Simulation summary

r2SCAN+rVV10 run on LiAuI6 (P-1) finished: gold 5d occupation number per atom = 9.4, Au 5d-band center vs. VBM (occupied states) = -4.07 eV, iodine 5p occupation number per atom = 5.2, I 5p-band center vs. VBM (occupied states) = -1.79 eV
r2SCAN+U run on Ti₅V(PO₄)₆ (P1, No. 1) finished: titanium 3d occupation number per atom = 2.1, Ti 3d-band center vs. VBM (occupied states) = -3.91 eV, vanadium 3d occupation number per atom = 3.1, V 3d-band center vs. VBM (occupied states) = -3.39 eV, phosphorus 3p occupation number per atom = 1.0, P 3p-band center vs. VBM (occupied states) = -7.88 eV
r2SCAN+rVV10 run on Rb₂ZrI₄Br₂ (I4/mmm, No. 139) finished: rubidium 4p occupation number per atom = 6.0, Rb 4p-band center vs. VBM (occupied states) = -10.21 eV, zirconium 4d occupation number per atom = 2.6, iodine 5p occupation number per atom = 5.4, I 5p-band center vs. VBM (occupied states) = -1.45 eV, bromine 4p occupation number per atom = 5.4
DFT-r2SCAN run on Ca₃Sn (P6₃/m, No. 176) finished: tin 5s occupation number per atom = 1.7, normalized first moment of the occupied Sn 5s projected density of states about EF = -7.51 eV, tin 5p occupation number per atom = 4.5, normalized first moment of the occupied Sn 5p projected density of states about EF = -2.10 eV